The point defect P_O in α-alumina (R3̄c) (charge 0, spin 1/2, about C2 symmetry, nucleus: O with 4 Al at 1.85 to 1.95 Å, 2.95 Å from the atom with the most spin, mean of 2 alike) was studied in DD-PBE0 on HSE06 geometries, where its isotropic hyperfine interaction with the oxygen-17 nucleus equals -8.03 MHz, its anisotropic ¹⁷O hyperfine coupling constant b (A∥ = a + 2b) equals -2.31 MHz, its electric quadrupole interaction constant eQV_zz/h of O-17 equals -2.48 MHz and its spin density integrated over the atom's Voronoi cell equals 0.015 electrons.

Within r2SCAN on HSE06 geometries, the V_O-In_Hf associate in monoclinic hafnium oxide (charge 0, spin 1/2, on the O site with 3 Hf at a mean 2.08 Å, about C1 symmetry, nucleus: O with 3 Hf at 2.10 to 2.21 Å and 1 In at 2.29 Å, 2.29 Å from the atom with the most spin) (remark: this charge is never the stable one; in a test radical the isotropic part was over 25% off the all-electron value) is found to have an isotropic hyperfine interaction with the oxygen-17 nucleus of -22.7 MHz and an anisotropic ¹⁷O hyperfine coupling constant b (A∥ = a + 2b) of -3.37 MHz.

Within r2SCAN on HSE06 geometries, the point defect Al_Si in low quartz (silica) (charge +1, spin 1, about C2 symmetry, nucleus: O with 2 Si at 1.59 to 1.64 Å, 2.55 Å from the atom with the most spin, mean of 2 alike) (remark: HSE06, which gave the structure, may spread the hole too far; in a test radical the isotropic part was over 25% off the all-electron value) is found to have an isotropic hyperfine interaction with the oxygen-17 nucleus of -3.23 MHz and an anisotropic ¹⁷O hyperfine coupling constant b (A∥ = a + 2b) of -6.42 MHz.